First-principles data

HgNa2Sn (No. 216) by DFT-PBEsol => lattice parameter a 7.199 Å, volumetric mass density 6.503 g/cm³, mean nearest-neighbor separation 3.117 Å, minimum atomic pair distance r_min 3.117 Å
IrPtSi2 (No. 26), V_Ir×, 32-atom cell, from the pure elements by PET-OMat-S (machine-learned potential) => defect formation enthalpy ΔH_f 2.2 eV